First-principles data

At the r2SCAN+rVV10 level, an Al atom (bonded to 3 C, and to O of the surface) of intact adsorbed AlEt3 on (2×1)-reconstructed Si(100) surface with one Si–OH and one Si–H per dimer, all Si–OH on the same side of the row (coverage 0.85 per nm²) shows a d_min(Al–C) of 1.98 Å, a longest Al–C bond of 2.00 Å, an interatomic distance of the Al-O bond (adsorbate to substrate) of 1.95 Å and a perpendicular height above the outermost heavy atom of the adsorbate-free substrate of 1.5 Å. At the r2SCAN+rVV10 level, an Al atom (in C3H9Al, which has no bond to the surface; bonded to 3 C) of the adsorbed product of the step O-SiMe3* + Al2Me6 → O-Al2Me5* + SiMe4 (earlier: SiMe3(NMe2) binds at O-H and loses NMe2 as HNMe2) on hydroxylated α-Al2O3 (0001) facet with bridge-bonded OH at a surface concentration of 15.3/nm² (coverage 0.73 per nm²) (remark: the product may have lower forms) shows a d_min(Al–C) of 1.96 Å, a longest Al–C bond of 1.98 Å and a perpendicular height above the outermost heavy atom of the adsorbate-free substrate of 3.9 Å.